Calculated properties

[hybrid DFT (HSE06)] Sc₃BiO₇ in #63, at the lattice parameters of Y₃BiO₇: calculated direct band gap = 2.710 eV
[PBE0@PBE] Ge2N2O in Cmc21, -1% uniaxial strain along [010]: calculated direct band gap = 5.190 eV
[MS1] Pb₂ZrSnO₆ in #25: calculated direct band gap = 3.067 eV
[ωB97X] C₄H₁₂Cl₂PtS₂ in #14: calculated direct band gap = 9.181 eV
[DFT (LDA)] C₄H₂N₂O₄ in #14, at a pressure of 1.5 GPa: calculated direct band gap = 2.012 eV
[hybrid DFT (HSE06)] ordered AlP₀.₅As₀.₅ in #160: calculated direct band gap = 3.012 eV
[DFT (LDA)] lithium iodate in #173: calculated direct band gap = 2.929 eV
[r2SCAN50] AuNCO in #6, at the lattice parameters of AgNCO: calculated direct band gap = 3.916 eV, optical transition energy (median) = 7.547 eV